At the r2SCAN+rVV10 level, trigonal HgIn2NbF6 (space group P-3) shows a ΔHf of -2.36 eV/atom.
According to r2SCAN+rVV10, hexagonal BiNbSe2 (space group P-6m2) has a ΔHf of -0.66 eV/atom.
At the r²SCAN level, tetragonal AlPS4 (space group P-42c) shows a ΔHf of -0.67 eV/atom.
According to r²SCAN, cubic Li2RhIn (space group F-43m) has a ΔHf of -0.41 eV/atom.
At the r²SCAN level, hexagonal Mo3Re3BeSi2 (space group P-62m) shows a ΔHf of -0.24 eV/atom.
At the r²SCAN level, monoclinic RbK2(SeO3)F (space group Cm) shows a ΔHf of -1.92 eV/atom.
According to r²SCAN, hexagonal Lu2InC (space group P6_3/mmc) has a ΔHf of -0.59 eV/atom.
According to r²SCAN, tetragonal LiMoIr8 (space group P4/m) has a ΔHf of -0.12 eV/atom.
According to r²SCAN, GdCo2B2 (space group I4/mmm) has a ΔHf of -0.48 eV/atom.
At the r2SCAN+rVV10 level, monoclinic SeSBr2 (space group Cc) shows a ΔHf of -0.06 eV/atom.
According to r²SCAN, TlBiS2 (space group P63/mmc) has a ΔHf of -0.49 eV/atom.
According to r2SCAN+rVV10, enargite-type Cu3PSe4 has a ΔHf of -0.20 eV/atom.
At the HSE level, tetragonal Na2CuBN2 (space group I4/mmm) shows a ΔHf of -0.38 eV/atom.
At the r²SCAN level, monoclinic Li6Zr4S11 (space group C2/m) shows a ΔHf of -1.70 eV/atom.
At the r2SCAN+rVV10 level, LiSrBi2Br (space group Cmcm) shows a ΔHf of -1.03 eV/atom.
According to HSE, rhombohedral Li3FeF6 (space group R3) has a ΔHf of -2.92 eV/atom.
At the r2SCAN+rVV10 level, rhombohedral InNb2S4 (space group R-3m) shows a ΔHf of -1.13 eV/atom.
At the r2SCAN+rVV10 level, monoclinic K2Na2Se3S3 (space group P2_1) shows a ΔHf of -0.88 eV/atom.
According to r²SCAN, Rb2HgSnSe4 (space group I-42m) has a ΔHf of -0.88 eV/atom.
At the r2SCAN+rVV10 level, orthorhombic KCoTiO4 (space group Pma2) shows a ΔHf of -2.39 eV/atom.
At the r²SCAN level, Cs2LiGaF6 (space group R3m) shows a ΔHf of -3.03 eV/atom.
According to r2SCAN+rVV10, HfOBr2 (space group Immm) has a ΔHf of -2.26 eV/atom.
At the r2SCAN+rVV10 level, Pb3Bi2 (space group R-3m) shows a ΔHf of 0.08 eV/atom.
According to r2SCAN+rVV10, triclinic HeHg2SbF6 (space group P-1) has a ΔHf of -1.81 eV/atom.